First-principles data

formula; space group; system; method; n_BSE(589 nm)
MgO2Zn; No. 156; 2 + 2 superlattice; HSE06+BSE; 1.967
GeO4Zr; No. 141; -; G0W0+BSE; 2.063
YBiO3; P-3m1; 2 + 2 superlattice; G0W0+BSE; 2.472
Ge4N4OS; No. 8; -; G0W0+BSE; 2.124
InKS2; No. 5; -; HSE06+BSE; 2.185